r2SCAN+rVV10 run on Fm-3m PbTe(100) on Pm-3m Rb3AuO(110) finished: work of separation = 0.296 J/m², shortest distance across = 3.52 Å, interface dipole = 2.03 eV
r2SCAN+rVV10 with HSE06 band edges run on graphite/SnS2 monolayer (remark: this method failed a lab check: a barrier's change between two contacts, against spectra) finished: electron barrier = 0.259 eV, hole barrier = 2.20 eV
r2SCAN+rVV10 with HSE06 band edges run on Pnma Ca2Sn(100) on Fm-3m CaO(100) finished: valence offset (film less substrate) = 4.23 eV, conduction offset (film less substrate) = -0.705 eV
r2SCAN with HSE06 band edges run on In on an InGaAs2 (110) substrate (remark: this method failed a lab check: a barrier's change between two contacts on one III–V crystal; this method failed a lab check: a barrier's change between two nitrides or other such compounds on Si or Ge) finished: electron barrier = 0.104 eV, hole barrier = 0.415 eV
an estimate of the branch point (r2SCAN) run on Sn2CdBeP4 (I-4) finished: height of the branch point above the valence-band top = 0.21 eV
r2SCAN meta-GGA run on L10 GaTi (P4/mmm), partner: Cu(001), face: (0 0 1) finished: work of adhesion to Cu(001) by r2SCAN = 3.59 J/m², wetting ratio with Cu(001) by r2SCAN = 1.028
r2SCAN+rVV10 with HSE06 band edges run on F-43m AlP (100)/Pnma Na2S5 (011) junction finished: valence offset (film less substrate) = -0.582 eV, conduction offset (film less substrate) = -1.10 eV
r2SCAN+rVV10 run on PtTeS/ZrS2 van der Waals heterostructure finished: binding energy = 14.3 meV/Å², spacing = 3.26 Å, interface dipole = 0.0348 eV
r2SCAN+rVV10 with HSE06 band edges run on monolayer ZrS3 on Zr(10-10) (remark: the sheet didn't stay whole; this method failed a lab check: a barrier's change between two contacts, against spectra) finished: electron barrier = -0.208 eV, hole barrier = 2.23 eV
HSE06 + SOC run on Ga0.125Al0.875As/AlAs interface, pseudomorphic on AlAs(110) finished: electron barrier from the first layer into the second = -0.0676 eV, hole barrier from the first layer into the second = 0.0764 eV, calculated first layer's gap = 1.98 eV, calculated second layer's gap = 1.99 eV
r2SCAN+rVV10 with HSE06 band edges run on P6_3mc CdSe (0001)A/R-3m Sb2Te3 (0001) junction finished: valence offset (film less substrate) = -0.443 eV, conduction offset (film less substrate) = 0.803 eV
r2SCAN+rVV10 run on P4_2/mnm MoO2 (100) on top of I4_1/amd Mg2NF (100) finished: shortest distance across = 1.74 Å, interface dipole = 2.65 eV
r2SCAN+rVV10 with HSE06 band edges run on P4_2/mnm MnF2 (110)/C2/m HgCdO2 (100) junction finished: valence offset (film less substrate) = -0.833 eV, conduction offset (film less substrate) = 2.13 eV
r2SCAN+rVV10 with HSE06 band edges run on I-42d CuAlSe2 (110)/R-3m RbLuSe2 (10-11) junction finished: valence offset (film less substrate) = -0.117 eV, conduction offset (film less substrate) = -0.463 eV
r2SCAN+rVV10 with HSE06 band edges run on P63/mmc Ti2AlC(0001) on R-3m CsICl2(01-12) (remark: this method failed a lab check: a barrier's change between two metals on one substrate) finished: electron barrier = 1.90 eV, hole barrier = 1.30 eV
r2SCAN+rVV10 with HSE06 band edges run on I4/mmm Bi2O2Se (112)/Pnma GeS (100) junction finished: valence offset (film less substrate) = -0.305 eV, conduction offset (film less substrate) = -1.05 eV